crystal	space group	method	result	lab value
Ag2BiAsS4	No. 74	r2SCAN shifted to the HSE06 gap	refractive index n_a at 589 nm 5.24; real part of the refractive index for E ∥ b at 589 nm 4.85; refractive index for 589 nm light polarised parallel to the c-axis 5.23	-
RbBeBr3	No. 12	r2SCAN+rVV10 shifted to the HSE06 gap	refractive index n for 589 nm light polarised at 44° to the c axis 1.75; n (λ = 589 nm, E at 46° to a) 1.78; real part of the refractive index for E ∥ b at 589 nm 1.78	-
LiNd2HO3	No. 71	r2SCAN shifted to the HSE06 gap	refractive index n_a at 589 nm 2.18; real part of the refractive index for E ∥ b at 589 nm 2.15; refractive index for 589 nm light polarised parallel to the c-axis 2.27	-
TlOsBr6	No. 15	r2SCAN+rVV10 shifted to the HSE06 gap	n (λ = 589 nm, E at 5° to a) 2.29; real part of the refractive index for E ∥ b at 589 nm 2.20; refractive index at 589 nm approximately along c* 2.61	-
Co(AsF3)2(AsF6)2	P21/c	r2SCAN+U+rVV10 shifted to the HSE06 gap	refractive index n for 589 nm light polarised at 32° to the c axis 1.51; real part of the refractive index for E ∥ b at 589 nm 1.51; n (λ = 589 nm, E at 11° to a) 1.52	-
P4N4F8	No. 14	r2SCAN+rVV10 shifted to the HSE06 gap	n (λ = 589 nm, E at 25° to a) 1.49; real part of the refractive index for E ∥ b at 589 nm 1.54; refractive index n for 589 nm light polarised at 44° to the c axis 1.58	refractive index 1.463 (monoclinic, single crystal, greatest principal value)
Na3Y2ScSe6	No. 12	r2SCAN+rVV10 shifted to the HSE06 gap	refractive index n for 589 nm light polarised normal to (001) 2.43; real part of the refractive index for E ∥ b at 589 nm 2.63; refractive index n_a at 589 nm 2.63	-
Na9CeSi4S12	No. 5	r2SCAN shifted to the HSE06 gap	index of refraction for 589 nm light polarized perpendicular to the bc-plane 1.91; refractive index for 589 nm light polarised parallel to the c-axis 1.98; real part of the refractive index for E ∥ b at 589 nm 1.98	-
TlZnVF6	Imma	r2SCAN+U shifted to the HSE06 gap	refractive index n_a at 589 nm 1.61; real part of the refractive index for E ∥ b at 589 nm 1.59; refractive index for 589 nm light polarised parallel to the c-axis 1.61	-
Tl2U2S5	No. 64	r2SCAN+rVV10 shifted to the HSE06 gap	refractive index n_a at 589 nm 3.01; real part of the refractive index for E ∥ b at 589 nm 3.38; refractive index for 589 nm light polarised parallel to the c-axis 3.39	-
CaAlIO6	P-31c	r2SCAN shifted to the HSE06 gap	refractive index at 589 nm (E ⊥ c) 1.82; refractive index for 589 nm light polarised parallel to the c-axis 1.76	-
AlSb	P42/mnm	r2SCAN+rVV10 shifted to the HSE06 gap	refractive index at 589 nm (E ⊥ c) 3.67; refractive index for 589 nm light polarised parallel to the c-axis 3.43	AlSb (F-43m): refractive index 3.1 (at 10000 nm, 300 K, transmission and reflectance), refractive index 3.5 (at the band gap energy)
KSnF3	P-1	r2SCAN shifted to the HSE06 gap	refractive index n for 589 nm light polarised at 39° to the c axis 1.67; n (λ = 589 nm, E at 9° to a) 1.72; 589 nm refractive index along an indicatrix axis inclined at 46° to b 1.73	-
CaMgAsI	R-3m	r2SCAN+rVV10 shifted to the HSE06 gap	refractive index at 589 nm (E ⊥ c) 2.55; refractive index for 589 nm light polarised parallel to the c-axis 2.52	-
Sr5Bi3F	I4/mcm	r2SCAN+rVV10 shifted to the HSE06 gap	refractive index at 589 nm (E ⊥ c) 3.94; refractive index for 589 nm light polarised parallel to the c-axis 3.75	-
K2TlUBr8	No. 10	r2SCAN+U shifted to the HSE06 gap	n (λ = 589 nm, E at 29° to a) 1.79; real part of the refractive index for E ∥ b at 589 nm 1.97; refractive index n for 589 nm light polarised at 33° to the c axis 2.08	-
KNaAgBr3	No. 11	r2SCAN+rVV10 shifted to the HSE06 gap	refractive index at 589 nm approximately along c* 1.80; real part of the refractive index for E ∥ b at 589 nm 1.82; n (λ = 589 nm, E at 7° to a) 1.83	-
C14H16CuF6N8O6S2	No. 2	r2SCAN+rVV10 shifted to the HSE06 gap	refractive index at 589 nm approximately along c* 1.58; n (λ = 589 nm, E at 16° to a) 1.60; 589 nm refractive index along an indicatrix axis inclined at 42° to b 1.69	-
KV2AsO8	No. 12	r2SCAN shifted to the HSE06 gap	principal refractive index at 589 nm (axis close to the bc-plane normal) 1.91; real part of the refractive index for E ∥ b at 589 nm 1.92; refractive index n for 589 nm light polarised at 3° to the c axis 2.01	-
CsAuSiS3	No. 12	r2SCAN+rVV10 shifted to the HSE06 gap	refractive index n_a at 589 nm 2.07; real part of the refractive index for E ∥ b at 589 nm 2.21; refractive index n for 589 nm light polarised normal to (001) 2.35	-
C14H6AgN7O3	No. 8	r2SCAN+rVV10 shifted to the HSE06 gap	n (λ = 589 nm, E at 4° to a) 1.72; real part of the refractive index for E ∥ b at 589 nm 1.86; refractive index at 589 nm approximately along c* 2.04	-
Ba2SiTe2Se2	P21/m	r2SCAN+rVV10 shifted to the HSE06 gap	real part of the refractive index for E ∥ b at 589 nm 2.57; principal refractive index at 589 nm (axis close to the bc-plane normal) 2.60; refractive index n for 589 nm light polarised at 3° to the c axis 2.76	-
PtIr2(NH3)10Cl10	No. 12	r2SCAN+rVV10 shifted to the HSE06 gap	real part of the refractive index for E ∥ b at 589 nm 1.88; n (λ = 589 nm, E at 33° to a) 1.91; refractive index n for 589 nm light polarised at 24° to the c axis 2.17	-
HgZnTe2	No. 115	r2SCAN+rVV10 shifted to the HSE06 gap	refractive index at 589 nm (E ⊥ c) 3.51; refractive index for 589 nm light polarised parallel to the c-axis 3.54	-
CsRbPbBr4	No. 107	r2SCAN+rVV10 shifted to the HSE06 gap	refractive index at 589 nm (E ⊥ c) 2.04; refractive index for 589 nm light polarised parallel to the c-axis 1.90	-
K2Ag2MgBr6	No. 12	r2SCAN+rVV10 shifted to the HSE06 gap	refractive index n for 589 nm light polarised at 18° to the c axis 1.84; real part of the refractive index for E ∥ b at 589 nm 1.88; n (λ = 589 nm, E at 13° to a) 1.93	-
Li2TlBiCl6	No. 148	r2SCAN+rVV10 shifted to the HSE06 gap	refractive index at 589 nm (E ⊥ c) 1.95; refractive index for 589 nm light polarised parallel to the c-axis 1.96	-
Na4LiIO6	No. 12	r2SCAN shifted to the HSE06 gap	real part of the refractive index for E ∥ b at 589 nm 1.68; n (λ = 589 nm, E at 14° to a) 1.71; refractive index n for 589 nm light polarised at 40° to the c axis 1.71	-
NaCd2AlSe4	No. 121	r2SCAN+rVV10 shifted to the HSE06 gap	refractive index at 589 nm (E ⊥ c) 2.46; refractive index for 589 nm light polarised parallel to the c-axis 2.45	-
BaSr2TeO6	R-3	r2SCAN shifted to the HSE06 gap	refractive index at 589 nm (E ⊥ c) 1.85; refractive index for 589 nm light polarised parallel to the c-axis 1.83	-
Cu2In2O5	No. 13	r2SCAN shifted to the HSE06 gap	real part of the refractive index for E ∥ b at 589 nm 2.13; n (λ = 589 nm, E at 11° to a) 2.29; refractive index n for 589 nm light polarised at 12° to the c axis 2.29	-
TiHSeCl	No. 160	r2SCAN+rVV10 shifted to the HSE06 gap	refractive index at 589 nm (E ⊥ c) 3.82; refractive index for 589 nm light polarised parallel to the c-axis 2.91	-